First-principles data

According to r2SCAN meta-GGA, Zr on Al's site next to interstitial H in α-Al2O3 in R-3c (in its lowest form at each charge) (remark: not checked against measurements) has a V_rel (q = 0) of 13.4 Å^3, a formation energy sensitivity to equibiaxial tensile strain in the (001) plane for the defect with charge 0, ∂E_form/∂ε of -442 meV/% and a slope of defect formation energy vs. axial tensile strain, uniaxial stress in the [100] direction, q = 0 of -156 meV/%. According to harmonic transition-state theory on optB88-vdW//rev-vdW-DF2, CH2C(a) → CH2(a) + C(a), CoSi2(110), Co/Si termination (remark: the same calculation in rev-vdW-DF2 missed its lab check on barriers) has a log10(k_1/s⁻¹), forward step, T = 200 °C of -3.0, a log10(k_1/s⁻¹), forward step, T = 300 °C of -0.2, a log10(k_1/s⁻¹), forward step, T = 400 °C of 1.8 and a log10 of the reverse reaction rate per site in s⁻¹ at unit coverages and 300 °C of 1.5. According to r2SCAN+rVV10, the band of the Si-Cl stretch of Cl bonded to Si (one mode per cell) at the reacting site after the step SiH2Cl2(g) → SiH2Cl* + Cl* (at neighbouring atoms of two dimers in one row (bare Ge and bare Ge)) on Si(001)-(2×1):H surface (termination intact outside the sites involved) (cell area 2.4 nm²) (remark: not checked against measurements; the product may have lower forms) has an IR intensity per cell from the dynamic dipole normal to the surface of 21 km/mol. At the rev-vdW-DF2 level, the reaction RhCp(CO)2* → RhCp(CO)* + CO* on Rh(211) (remark: this method missed its lab check; a bond is so stretched that an adsorbate may be little more than its pieces; the path may not begin at the reactant's pose; it probably has a faster way to split) shows a forward activation barrier from the adsorbed reactant of 0.18 eV. At the HSE06 hybrid DFT level, polar orthorhombic (Pca21) Hf0.5Zr0.5O2 with S on 1.56% of the anion sites (zero pressure, one Hf16Zr16O63S SQS) shows a mean static relative permittivity at constant strain of 23.3, a static dielectric tensor component ε_11 at fixed strain, with 1 along the long axis a of 20.3, an ε_b at fixed strain (static) of 25.2 and a static dielectric tensor component ε_33 at fixed strain, with 3 along the polar axis c of 24.3. At the r2SCAN meta-GGA level, N on O's site next to N on O's site in HfO2 in Pca21 (charge +1, at a 3-fold site of O, C1 symmetry, local vibrational mode: the only one, mainly a stretch of N-N) (remark: its lab check passed, but had no case like this) shows a vibrational frequency in the harmonic approximation of 1084 cm-1 and an ω_harm (¹⁴N → ¹⁵N at both defect N sites) of 1048 cm-1. At the r2SCAN+rVV10 level, the reaction H2(g) + CH3* → H* + CH4(g) (exchange with a surface group; the molecule's H atom bonds to the surface group's C atom, and the rest of the molecule stays on the surface) at a surface Al atom on otherwise clean AlSb(110) (a neighbouring Sb bears H, 1.61 nm² cell) shows a d(H–C) at the TS (bond formed) of 1.47 Å, a TS bond length of the H–H bond that is cleaved of 1.00 Å, a TS bond length of the Al–C bond that is cleaved of 2.11 Å and a ν_i(TS), lower bound of 1048 cm-1. According to rev-vdW-DF2, an ordered monolayer of the amine C4H11N (R-NH2 → RNH2*, R = butyl) on unpassivated (110) face of rutile-structured TiO2 (remark: this kind of calculation missed its lab check; sensitive to the slab's thickness; at one density or more, not every molecule is bonded to the surface) has a molecular areal density of lowest energy per molecule (candidates 2.61, 3.49 and 5.23) of 2.61 molecules/nm². At the optB86b-vdW level, a bilayer of GaSe-type In2SSe (S-In-In-Se from the bottom) on InSe in AbbA BaaB stacking (site letters run upward, cations lowercase and anions uppercase, layers constrained to equal in-plane lattice constants) (remark: not checked against measurements) shows an absolute VBM position (referenced to the vacuum above) of -5.826 eV and an energy of the conduction band bottom with the top-side vacuum level set to zero of -4.729 eV. According to B3LYP-D4/C-PCM, the first TS on the Si–O cleavage pathway for water attack on the SiO2 model cluster Si(OSiH3)(OH)2-OSiH3 in aqueous solution (6 further explicit waters, in pure water, associative path; at this point: Si-O forms and H transfer) has a Si–O(leaving group) distance of 1.741 Å, a magnitude of the imaginary frequency ν‡ of 520 cm-1, a Si···O distance for the bond being formed of 1.871 Å and an angle between the incoming and leaving groups at the reaction center of 177 degrees. According to r2SCAN+rVV10, the band of the skeletal bend at Ga bonded to five O (mixed with the bend of OH bonded to Ga and In; Ga-O stretch of O bonded to two Ga and Zn; one mode per cell) at the reacting site after the step O-GaMe2* + H2O → O-GaMe(OH)* + CH4 (earlier: GaMe3 binds at O-H and loses Me as CH4) on amorphous InGaZnO4 with 6.9 OH per nm² (1.2 nm² cell) (remark: not checked against measurements; one small patch, and a learned potential made the glass; the product may have lower forms) has an IR intensity per cell from the dynamic dipole normal to the surface of 48 km/mol. At the r2SCAN meta-GGA level, an interstitial Rh atom in a-SiOₓ (x = 1.75) (in the +1 charge state, mean over the most stable site of each cell) (remark: this method missed its lab check; the glass is a bond-switching model) shows a shortest interatomic distance from Rh of 2.16 Å.